Calculations on the reaction H* + H* → H2(g) (recombinative desorption) at two neighbouring top atoms (Si-H and Ge-H) on Si(111) surface with H termination (slab model with a 1.15 nm² lateral cell) with transition-state theory on rev-vdW-DF2//r2SCAN+rVV10 (remark: r2SCAN+rVV10 missed its lab check on barriers) yield a log10 of the rate constant of crossing the barrier in s⁻¹ (400 °C) of 0.3, a log10 of the rate constant of crossing the barrier in s⁻¹ (600 °C) of 3.4, a log10 of the rate constant of crossing the barrier in s⁻¹ (800 °C) of 5.4 and a log10 of the rate constant of crossing the barrier in s⁻¹ (1000 °C) of 6.8.
Calculations on the etch step (*O)2SiF2 + HF(g) + HF(g) → (*O)SiF3 + *OH + HF(g) (HF breaking the Si-O back bond, with a second HF as the proton's relay; once the site has reacted with 1 HF) on amorphous SiO$_{2}$ with an OH coverage of 4.1 nm⁻² (bonded neighbors of one Si in the initial state: F (1.57 Å), F (1.57 Å), O (1.61 Å), O (1.61 Å), lateral cell area 1.45 nm²) with transition-state theory on r2SCAN+rVV10 (remark: this method missed its lab check on barriers; one patch of a glass that a learned potential made; one site of one small amorphous model; the surface is metastable, as it has a lower form) yield a log10 of the rate constant of crossing the barrier in s⁻¹ (from the adsorbed state, 25 °C) of -8.1, a log10 of the rate constant of crossing the barrier in s⁻¹ (from the adsorbed state, 250 °C) of 0.3 and a log10 of the rate constant of crossing the barrier in s⁻¹ (from the adsorbed state, 600 °C) of 4.8.